Simulation summary

Q: What does r²SCAN+SOC give for ScZrAg4Ga2 intermetallic [P-6m2]?
A: The ΔE_f is -0.21 eV atom⁻¹.

Task: estimate the r2SCAN result for Al5N4P [I-4m2].
Answer: ΔE_f -1.25 eV atom⁻¹

Task: estimate the PBEsol result for SrCoO6I [P312].
Answer: ΔE_f -1.37 eV atom⁻¹

Task: estimate the BEEF-vdW result for SrZn2GeP [I4mm] (remark: doubtful: it includes the strain energy of another functional's geometry).
Answer: ΔE_f -0.40 eV atom⁻¹

Q: What does r2SCAN give for Ag2BaS3SeSi [P1]?
A: The ΔE_f is -1.05 eV atom⁻¹.

Task: estimate the r2SCAN result for Ga3Al5Sb8 [R3m].
Answer: ΔE_f -0.25 eV atom⁻¹

Task: estimate the HSE06 result for Ni8AgAu intermetallic [P2/m] (remark: doubtful: the cell isn't fully relaxed).
Answer: ΔE_f 0.01 eV atom⁻¹

Task: estimate the r2SCAN result for TaNbRh2In intermetallic [Cmcm].
Answer: ΔE_f -0.44 eV atom⁻¹

Task: estimate the PET-MAD-S 1.6 (machine-learned potential) result for the potassium lanthanum silver iodide K2LaAgI6 [P-3m1].
Answer: ΔE_f -1.55 eV atom⁻¹

Task: estimate the r2SCAN result for CuAu-ordered AgInS2.
Answer: ΔE_f -0.57 eV atom⁻¹

Task: estimate the r²SCAN+rVV10+SOC result for PbSnSTe [P21/m].
Answer: ΔE_f -0.43 eV atom⁻¹

Q: What does SevenNet-l3i5 (machine-learned potential) give for MgIn2GeN4 [I-42m]?
A: The ΔE_f is -0.25 eV atom⁻¹.

Task: estimate the SOGGA result for ordered NbRhSb0.25As0.75 [P-43m].
Answer: ΔE_f -0.35 eV atom⁻¹

Task: estimate the PBEsol result for the tantalum hafnium vanadium nitride Ta2HfVN4 [P4mm].
Answer: ΔE_f -1.26 eV atom⁻¹

Q: What does HSE06 give for tetragonal KN3 (remark: doubtful: it includes the strain energy of another functional's geometry)?
A: The ΔE_f is -0.10 eV atom⁻¹.
Experiment gives it a formation enthalpy of -0.33 kcal/mol.

Q: What does r2SCAN give for SrMg6In2 intermetallic [P4/mmm]?
A: The ΔE_f is -0.20 eV atom⁻¹.